Y₃AlN₄ [#65] (Immm chemical order, 42% hetero-pairs) was studied in PET-MAD-S 1.6 (machine-learned potential), where its total-energy difference E − E(ordered Cmmm) equals -0.411 meV/atom.
Within r2SCAN meta-GGA, LuTaO₄ [#113] is found to have a total-energy difference E − E(ordered Cmmm) of -48.17 meV/atom.
Within rigid-ion Morse (force field), SnGe2SiO8 [Cmm2] is found to have a total-energy difference E − E(ordered Cmmm) of -1.081 meV/atom.